Calculations on an O atom (bonded to 3 Ga; 2.88 Å from the defect) at interstitial H (charge +1; as a hydroxyl; nearest metals Ga at 2.3 Å, Ga at 2.4 Å, Ga at 2.4 Å, Ga at 2.8 Å and Ga at 3.0 Å) in am-Ga2O3 with DFT-r2SCAN (remark: such values missed their lab check; a learned potential made the glass) yield an oxygen-17 quadrupolar coupling C_Q of 4.28 MHz and an EFG asymmetry parameter η of 0.45. Calculations on the reaction CHCHCCCHCHC* → CCHCHC* + CHCHC* on Ir(211) with optB88-vdW//rev-vdW-DF2 (remark: not checked against measurements) yield a ΔE_rxn (species adsorbed separately) of -0.64 eV. With r²SCAN-D4//PBE0-D3(BJ), we obtain for the gas-phase reaction MoHCl3 → MoCl2 + HCl (remark: not checked against measurements) a reaction enthalpy ΔHr at T = 298 K of 214.7 kJ mol⁻¹. With transition-state theory on r²SCAN+rVV10, we obtain for phenylphosphonic acid adsorbed on clean TiN(100) surface (1.16 nm² cell) (remark: not checked against measurements) an activation energy for molecular desorption from the Arrhenius equation at 250 °C of 2.18 eV, a log10 of the frequency factor for molecular desorption in s⁻¹ at 250 °C of 20.3, a log10 k_des (k_des in s⁻¹) for desorption of the intact molecule at 150 °C of -5.7, a log10 k_des (k_des in s⁻¹) for desorption of the intact molecule at 250 °C of -0.7, a log10 k_des (k_des in s⁻¹) for desorption of the intact molecule at 350 °C of 2.6 and a log10 k_des (k_des in s⁻¹) for desorption of the intact molecule at 450 °C of 5.0. With PBE0-D3(BJ)/SMD//B3LYP-D4, we obtain for the aqueous cleavage of the Si-O bond of SiF2-O in the ring SiF2O(SiH2O)2 (a cluster model of strained SiO2) by water (3 further explicit waters, in pure water, an alternative to the lowest path found, associative path) (remark: this method missed its lab check) a Gibbs free energy barrier at 25 °C (largest rise from the reactants or any preceding minimum) of 40.0 kJ mol⁻¹. With r²SCAN+rVV10 on r²SCAN geometries, we obtain for an interstitial Sb impurity in hydrogenated silicon nitride dielectric (amorphous SiN:H, [H] = 20 at.%) (charge +1, Fermi level at mid-gap, mean over cells' lowest sites) (remark: not checked against measurements; the glass is a bond-switching model; the guest binds to a flaw of the glass in some cells) an E_sol vs. bulk Sb of 2.27 eV and an incorporation energy relative to an isolated Sb atom of -0.52 eV. Calculations on wurtzite GaN containing 25 at.% yttrium relative to total cations (stress-free, one quasi-random Ga36Y12N48 cell) with DFT (LDA) (remark: not checked against measurements) yield a lattice constant a of 3.312 Å and a c of 5.221 Å. With r²SCAN + transition-state theory with r²SCAN vibrations, we obtain for ScAl2 in Fd-3m (0.2 at.% excess Al) (remark: this method missed its lab check on diffusion in compounds; a lower path may exist) an Arrhenius activation energy of the mass-transport diffusion coefficient of complete formula units (not a tracer coefficient) at 300 °C of 2.74 eV, a log10 of the mass-transport (not tracer) diffusion coefficient of whole formula units in cm²/s at 100 °C of -36.0, a log10 of the mass-transport (not tracer) diffusion coefficient of whole formula units in cm²/s at 300 °C of -24.0, a log10 of the mass-transport (not tracer) diffusion coefficient of whole formula units in cm²/s at 400 °C of -20.4, a frequency factor D0 for net diffusion of complete formula units, not tracer diffusion of 1 cm²/s and an activation volume ΔV* of the net-transport diffusion coefficient of complete formula units (not a tracer coefficient) of 0.77 atomic volumes. Calculations on the dissociation of adsorbed SiBr3N(CH3)2 into adsorbed N(CH3)2 and SiBr3 on the Si-terminated (112) surface of tetragonal WSi2 with harmonic transition-state theory on rev-vdW-DF2 (remark: this method missed its lab check on barriers; the saddle is mainly another motion than the bond's breaking; further bonds break past the saddle) yield a log10 k_fwd (s⁻¹) at 200 °C of 5.4, a log10 k_fwd (s⁻¹) at 300 °C of 6.7, a log10 k_fwd (s⁻¹) at 400 °C of 7.7, a common logarithm of the rate constant of the back reaction in s⁻¹ per site, at 300 °C and unit coverages of -4.4 and a common logarithm of the reaction probability per molecule striking the surface from the gas at 300 °C of -3.6. With RPBE//r²SCAN+rVV10, we obtain for the etch step (*O)3Si(CH3) + HF(g) + H2O(g) → (*O)2SiF(CH3) + *OH + H2O(g) (HF breaking the Si-O back bond, with H2O as the proton's relay) on α-cristobalite SiO2(101) with 4.9 single silanols per nm² (1.63 nm² cell) (remark: r2SCAN+rVV10 missed its lab check on barriers) an energy barrier from the adsorbed reactants to the transition state of 1.95 eV, a transition-state energy relative to the separated reactants of 1.19 eV and an activation barrier in the backward direction from an intermediate of 0.06 eV. Calculations on the C–C interstitial–interstitial complex in ruthenium in P63/mmc (96-site supercell, 3.51 Å apart, sharing 1 host neighbour, each C beside 6 Ru) with RPBE on rescaled r²SCAN geometries (remark: not checked against measurements; may not be converged with the cell's size) yield a pair binding energy (positive when binding is favorable) of -0.054 eV. Calculations on indium nitride with PBEsol (partly with r²SCAN force constants) (remark: the host's gap nearly or wholly closes in this functional) yield a maximum phonon frequency of 17.6 THz, a directionally averaged slow transverse sound velocity of 2.62 km s⁻¹, an orientation-averaged fast shear wave velocity of 2.79 km s⁻¹ and a longitudinal speed of sound vL averaged over all directions of 5.54 km s⁻¹. Calculations on the reaction O(surface) + 1/2 S2(g) → S(surface) + 1/2 O2(g) on previously adsorbate-free noncrystalline InGaZnO4 surface in which 12.0 oxygen atoms per nm² have been exchanged for sulfur (1.16 nm² cell) with rev-vdW-DF2//r²SCAN+rVV10 (remark: not checked against measurements; a rebuilt layer, which a real surface needn't reach; one patch of a glass that a learned potential made; the slab may be too thin) yield a ΔEr averaged over coverage from 0 to this value of 0.83 eV. With r²SCAN+rVV10, we obtain for antipolar orthorhombic (Pbca) Hf0.5Zr0.5O2 co-doped with 6.25 cat.% Ca and 6.25 cat.% W (stress-free, one quasi-random Hf14Zr14Ca2W2O64 cell) an effective CN of Ca of 6.8, a mean interatomic distance from Ca to its bonded neighbors of 2.300 Å, an effective CN of Hf of 6.7, a mean interatomic distance from Hf to its bonded neighbors of 2.132 Å, an effective CN of Zr of 6.7 and a mean interatomic distance from Zr to its bonded neighbors of 2.143 Å. Calculations on wurtzite GaN with Dy on 25% of the cation sites (stress-free, one quasi-random Ga36Dy12N48 cell, uniform polarization reversal through the layered hexagonal structure) with DFT-PBEsol (remark: the same calculation in r2SCAN+rVV10 missed its lab check; real films switch at far lower fields) yield an intrinsic coercive field from max. dE/dP along the path, forward switching of 26.5 MV/cm and an intrinsic coercive field from the maximum slope of the switching path, backward of 25.0 MV/cm. With DFT-r2SCAN, we obtain for an O atom (of a hydroxyl; neighbours Zn at 1.98 Å (which has 4 O), In at 2.17 Å (4 O), In at 2.21 Å (6 O); H at 1.012 Å; 1.01 Å from the defect) at interstitial H (charge -1; as a hydroxyl; nearest metals Zn at 2.4 Å, Ga at 2.5 Å, In at 2.7 Å, In at 2.7 Å and In at 2.7 Å) in a-InGaZnO (In:Ga:Zn = 2:1:3) (remark: not checked against measurements; a learned potential made the glass; metals trap two of the electrons, and in HSE06 such forms are almost never as stable as charge +1; includes a lasting rearrangement of the glass; without the cell's charged background, about 0.2 eV higher per unit of positive charge; with the core hole its sign may differ) an initial-state ΔBE(O 1s) vs. the O mean in the defect-free film of 0.29 eV and an initial-state chemical shift of the O 1s XPS binding energy from the same atom's defect-free value of 0.87 eV.